First-principles data

Formula  Symmetry  Case  Theory  Remark  Result
rhombohedral Lu3O6Sc  R-3  point defect Zr_Lu  r2SCAN with HSE06 band edges  -  number of unpaired electrons per defect of charge +1 0.00; number of unpaired electrons per defect of charge 0 1; number of unpaired electrons per defect of charge -1 0.00; number of unpaired electrons per defect of charge -2 1
tetragonal CsHgLiTe2  I-4m2  point defect Ag_Hg  r2SCAN+rVV10 with HSE06 band edges  further charges may be stable  number of unpaired electrons per defect of charge 0 1; number of unpaired electrons per defect of charge -1 0.00